DFT results

An F atom (in F5W; bonded to W; one of 5 alike) of reacted WF6 (split into F5W (on O) and F (on Si)) on am-SiO2 with a surface OH concentration of 4.1 per nm² (areal coverage of 0.69 per square nanometer) was studied in HSE06 ΔSCF on r2SCAN+rVV10 geometries (remark: not checked against measurements; one small patch, and a learned potential made the glass; the surface is metastable, as it has a lower form; other products may be lower; less sure, as electrons probably drifted into a level that the hole pulls down), where its core-level F 1s binding-energy shift (relative to F bonded to W in gaseous WF6) equals -1.24 eV.

An F atom (bonded to Si of the surface; one of 2 alike) of reacted F2 (split into 2 × F (on Si)) on Si(100)-(2×1), with one F on each dimer atom (coverage 0.85 per nm²) was studied in HSE06 ΔSCF on r2SCAN+rVV10 geometries (remark: not checked against measurements; other products may be lower), where its core-level F 1s binding-energy shift (relative to F bonded to F in gaseous F2) equals -4.66 eV.

An F atom (bonded to 2 Al of the surface) of reacted hexafluorobutadiene (split into 2 × F (on Al) and C4F4 (on Al and Ni)) on bare NiAl(110) (coverage 1.08 per nm²) was studied in RPBE ΔSCF on r2SCAN+rVV10 geometries (remark: not checked against measurements; other products may be lower), where its core-level F 1s binding-energy shift (relative to F bonded to C in gaseous C4F6, 1.35 Å from its heavy neighbour, after adding the adsorbate-free surface's work function) equals -4.04 eV.

Within r2SCAN ΔSCF, a fluorine atom occupying an oxygen lattice site in monoclinic HfO2 (space group No. 14) (charge -1, on the O site with 3 Hf at 2.04 to 2.14 Å, atom: F with 3 Hf at 2.16 to 2.26 Å and 6 O at 2.48 to 2.78 Å, part of the defect) (remark: such values missed their lab check, which had only other elements; less sure, as charge may have moved towards the hole) is found to have a core-level F 1s binding-energy shift (relative to F on O's site at charge +1) of -0.72 eV and a final-state (screening) part of the F 1s shift (relative to F on O's site at charge +1) of -0.12 eV.

Within r2SCAN ΔSCF on r2SCAN+rVV10 geometries, an F atom (bonded to Xe, and to Al of the surface) of intact adsorbed XeF2 on am-Al2O3 with a surface OH concentration of 7.2 per nm² (areal coverage of 0.90 per square nanometer) (remark: not checked against measurements; one small patch, and a learned potential made the glass; the surface is metastable, as it has a lower form; at best metastable, as a reacted form is lower; less sure, as electrons probably drifted into a level that the hole pulls down) is found to have a core-level F 1s binding-energy shift (relative to F bonded to Xe in gaseous XeF2) of -0.29 eV and a final-state (screening) part of the F 1s shift (relative to F bonded to Xe in gaseous XeF2) of -1.28 eV.

Within PBEsol ΔSCF on r2SCAN+rVV10 geometries, an F atom (in F3Si; bonded to Si) of reacted SiF4 (split into F3Si (on W) and F (on W)) on clean W(110) surface (areal coverage of 0.88 per square nanometer) (remark: not checked against measurements; other products may be lower) is found to have a core-level F 1s binding-energy shift (relative to F bonded to Si in gaseous SiF4, after adding the adsorbate-free surface's work function) of -3.78 eV.

F on O's site next to Li on Zn's site in wurtzite ZnO (space group P63mc) (charge 0, atom: F with 3 Zn at 2.11 to 2.14 Å and 1 Li at 2.12 Å, part of the defect) was studied in r2SCAN ΔSCF (remark: such values missed their lab check, which had only other elements), where its core-level F 1s binding-energy shift (relative to F on O's site at charge +1) equals -0.50 eV, its initial-state part of the F 1s shift (relative to F on O's site at charge +1) equals -0.70 eV and its final-state (screening) part of the F 1s shift (relative to F on O's site at charge +1) equals 0.20 eV.

An F atom (bonded to Al of the surface) of reacted CF2 (split into CF (on Al and N) and F (on Al)) on clean AlN(10-10) (areal coverage of 1.08 per square nanometer) was studied in PBEsol ΔSCF on r2SCAN+rVV10 geometries (remark: not checked against measurements; other products may be lower), where its core-level F 1s binding-energy shift (relative to F bonded to C in gaseous CF2) equals -6.36 eV.

Within r2SCAN ΔSCF on r2SCAN+rVV10 geometries, an F atom (bonded to H, and to Ti of the surface) of intact adsorbed HF on clean (001)-oriented C54 TiSi2 surface (areal coverage of 0.64 per square nanometer) (remark: not checked against measurements; the thin slab distorts; the surface is metastable, as it has a lower form) is found to have a core-level F 1s binding-energy shift (relative to F bonded to H in gaseous HF, after adding the adsorbate-free surface's work function) of -3.77 eV, an initial-state part of the F 1s shift (relative to F bonded to H in gaseous HF, after adding the adsorbate-free surface's work function) of 0.94 eV and a final-state (screening) part of the F 1s shift (relative to F bonded to H in gaseous HF, after adding the adsorbate-free surface's work function) of -4.71 eV.

Within PBEsol ΔSCF on r2SCAN+rVV10 geometries, an F atom (in F3W; bonded to W, and to Mo of the surface; one of 2 alike) of the adsorbed product of the step WF4* → WF3* + F* (earlier: WF6 dissociates at its bond to F, then the fragment gives F to the face) on clean Mo(110) surface (areal coverage of 0.89 per square nanometer) (remark: not checked against measurements; the product may have lower forms) is found to have a core-level F 1s binding-energy shift (relative to F bonded to W in gaseous WF6, after adding the adsorbate-free surface's work function) of -3.99 eV.

An F atom (bonded to Ga of the surface; accepting an H bond from O) of reacted NF3 (split into FNO (with O from the slab, with no bond to the surface), F (on Ga and Zn) and F (on Ga)) on amorphous InGaZnO4 with 6.9 OH per nm² (coverage 0.86 per nm²) was studied in PBEsol ΔSCF on r2SCAN+rVV10 geometries (remark: not checked against measurements; one small patch, and a learned potential made the glass; the surface is metastable, as it has a lower form; other products may be lower), where its core-level F 1s binding-energy shift (relative to F bonded to N in gaseous NF3) equals -5.64 eV.

Within r2SCAN ΔSCF, a fluorine atom occupying a nitrogen lattice site neighboring fluorine in an interstitial position in GaN (charge +1, atom: F with 2 Ga at 1.92 to 1.93 Å and 1 F at 2.13 Å, part of the defect) (remark: such values missed their lab check, which had only other elements) is found to have a core-level F 1s binding-energy shift (relative to F on N's site at charge +2) of -1.44 eV, an initial-state part of the F 1s shift (relative to F on N's site at charge +2) of -1.96 eV and a final-state (screening) part of the F 1s shift (relative to F on N's site at charge +2) of 0.52 eV.

An F atom (bonded to Ti of the surface; one of 4 alike) of reacted SF6 (split into F2S (with no bond to the surface) and 4 × F (on Ti)) on clean TiN(100) (areal coverage of 0.86 per square nanometer) was studied in PBEsol ΔSCF on r2SCAN+rVV10 geometries (remark: not checked against measurements; other products may be lower), where its core-level F 1s binding-energy shift (relative to F bonded to S in gaseous SF6, after adding the adsorbate-free surface's work function) equals -8.17 eV.

An F atom (in CF; bonded to C) of reacted CF2 (split into CF (on Al) and F (on Al)) on clean Al(111) surface (areal coverage of 0.91 per square nanometer) was studied in r2SCAN ΔSCF on r2SCAN+rVV10 geometries (remark: not checked against measurements; other products may be lower), where its core-level F 1s binding-energy shift (relative to F bonded to C in gaseous CF2, after adding the adsorbate-free surface's work function) equals -6.34 eV, its initial-state part of the F 1s shift (relative to F bonded to C in gaseous CF2, after adding the adsorbate-free surface's work function) equals -2.54 eV and its final-state (screening) part of the F 1s shift (relative to F bonded to C in gaseous CF2, after adding the adsorbate-free surface's work function) equals -3.80 eV.

A fluorine atom occupying an oxygen lattice site neighboring a nitrogen atom occupying an oxygen lattice site in ZrHfO4 (space group No. 7) (polar orthorhombic phase, Hf and Zr in alternate (001) planes, charge -2, on the O site with 2 Zr at 2.04 to 2.16 Å and 1 Hf at 2.13 Å and the O site with 2 Hf at 2.12 to 2.24 Å and 2 Zr at 2.15 to 2.26 Å, atom: F with 2 Zr at 2.23 to 2.28 Å, 1 Hf at 2.24 Å, 6 O at 2.49 to 2.83 Å and 1 N at 2.83 Å, part of the defect) was studied in PBEsol ΔSCF on r2SCAN geometries (remark: such values missed their lab check, which had only other elements; less sure, as charge may have moved towards the hole), where its core-level F 1s binding-energy shift (relative to F on O's site at charge +1) equals -0.59 eV.

An F atom (bonded to C; F-C 1.38 Å; one of 2 alike) of intact adsorbed hexafluorobutadiene on clean Rh(111) surface (areal coverage of 1.01 per square nanometer) was studied in r2SCAN ΔSCF on r2SCAN+rVV10 geometries (remark: not checked against measurements), where its core-level F 1s binding-energy shift (relative to F bonded to C in gaseous C4F6, 1.35 Å from its heavy neighbour, after adding the adsorbate-free surface's work function) equals -3.96 eV, its initial-state part of the F 1s shift (relative to F bonded to C in gaseous C4F6, 1.35 Å from its heavy neighbour, after adding the adsorbate-free surface's work function) equals -0.98 eV and its final-state (screening) part of the F 1s shift (relative to F bonded to C in gaseous C4F6, 1.35 Å from its heavy neighbour, after adding the adsorbate-free surface's work function) equals -2.98 eV.

Within HSE06 ΔSCF on r2SCAN geometries, a fluorine atom occupying an oxygen lattice site neighboring a phosphorus atom occupying a silicon lattice site in sinoite (Si2N2O) (charge 0, atom: F with 1 Si at 1.59 Å, part of the defect) (remark: such values missed their lab check, which had only other elements) is found to have a core-level F 1s binding-energy shift (relative to F on O's site at charge +1) of -3.11 eV.

Within r2SCAN ΔSCF on r2SCAN+rVV10 geometries, an F atom (in C4F4; bonded to C; F-C 1.30 Å) of reacted hexafluorobutadiene (split into C4F4 (on O and Zr) and 2 × F (on Zr)) on pristine monoclinic ZrO2(-111) (areal coverage of 0.75 per square nanometer) (remark: not checked against measurements; other products may be lower) is found to have a core-level F 1s binding-energy shift (relative to F bonded to C in gaseous C4F6, 1.31 Å from its heavy neighbour) of -1.47 eV, an initial-state part of the F 1s shift (relative to F bonded to C in gaseous C4F6, 1.31 Å from its heavy neighbour) of 0.13 eV and a final-state (screening) part of the F 1s shift (relative to F bonded to C in gaseous C4F6, 1.31 Å from its heavy neighbour) of -1.60 eV.

An F atom (bonded to Ta, and to Ru of the surface) of intact adsorbed TaF5 on (2×2)-O_hcp/Ru(0001) at θ_O = 0.25 (areal coverage of 0.99 per square nanometer) was studied in r2SCAN ΔSCF on r2SCAN+rVV10 geometries (remark: not checked against measurements), where its core-level F 1s binding-energy shift (relative to F bonded to Ta in gaseous TaF5, 1.88 Å from its heavy neighbour, after adding the adsorbate-free surface's work function) equals -2.78 eV, its initial-state part of the F 1s shift (relative to F bonded to Ta in gaseous TaF5, 1.88 Å from its heavy neighbour, after adding the adsorbate-free surface's work function) equals -0.11 eV and its final-state (screening) part of the F 1s shift (relative to F bonded to Ta in gaseous TaF5, 1.88 Å from its heavy neighbour, after adding the adsorbate-free surface's work function) equals -2.67 eV.

Within r2SCAN ΔSCF on r2SCAN+rVV10 geometries, an F atom (in CH2F; bonded to C) of reacted CH2F2 (split into CH2F (on Si) and F (on Si)) on bare, unpassivated NiSi(010) (space group No. 62, Pnma setting, b shortest) (areal coverage of 0.89 per square nanometer) (remark: not checked against measurements; the thin slab distorts; the surface is metastable, as it has a lower form; other products may be lower) is found to have a core-level F 1s binding-energy shift (relative to F bonded to C in gaseous CH2F2, after adding the adsorbate-free surface's work function) of -3.58 eV, an initial-state part of the F 1s shift (relative to F bonded to C in gaseous CH2F2, after adding the adsorbate-free surface's work function) of -0.63 eV and a final-state (screening) part of the F 1s shift (relative to F bonded to C in gaseous CH2F2, after adding the adsorbate-free surface's work function) of -2.95 eV.

Within RPBE ΔSCF on r2SCAN+rVV10 geometries, an F atom (bonded to Al and Ru of the surface) of reacted SiF4 (split into F3Si (on Ru) and F (on Al and Ru)) on clean RuAl(110) (areal coverage of 1.00 per square nanometer) (remark: not checked against measurements; other products may be lower) is found to have a core-level F 1s binding-energy shift (relative to F bonded to Si in gaseous SiF4, after adding the adsorbate-free surface's work function) of -5.58 eV.

Within PBEsol ΔSCF on r2SCAN geometries, an aluminum atom occupying a gallium lattice site neighboring a fluorine atom occupying an oxygen lattice site in β-Ga2O3 (charge +1, on the Ga site with 6 O at 1.94 to 2.07 Å and the O site with 3 Ga at 1.84 to 1.94 Å, atom: F with 2 Ga at 1.95 to 2.25 Å and 1 Al at 2.02 Å, part of the defect) (remark: such values missed their lab check, which had only other elements) is found to have a core-level F 1s binding-energy shift (relative to F on O's site at charge +1) of 0.25 eV.

A boron atom occupying a silicon lattice site neighboring a fluorine atom occupying a carbon lattice site in 4H-SiC (4H polytype, charge 0, on the C site with 4 Si at 1.89 Å and the Si site with 4 C at 1.89 to 1.90 Å, atom: F with 1 Si at 1.64 Å, part of the defect) was studied in r2SCAN ΔSCF (remark: such values missed their lab check, which had only other elements), where its core-level F 1s binding-energy shift (relative to F on C's site at charge +1) equals -1.75 eV, its initial-state part of the F 1s shift (relative to F on C's site at charge +1) equals -1.78 eV and its final-state (screening) part of the F 1s shift (relative to F on C's site at charge +1) equals 0.03 eV.

An F atom (bonded to 2 Mg of the surface) of reacted F2 (split into 2 × F (on Mg)) on clean MgO(100) (areal coverage of 0.71 per square nanometer) was studied in r2SCAN ΔSCF on r2SCAN+rVV10 geometries (remark: not checked against measurements; other products may be lower), where its core-level F 1s binding-energy shift (relative to F bonded to F in gaseous F2) equals -8.84 eV, its initial-state part of the F 1s shift (relative to F bonded to F in gaseous F2) equals -6.85 eV and its final-state (screening) part of the F 1s shift (relative to F bonded to F in gaseous F2) equals -1.99 eV.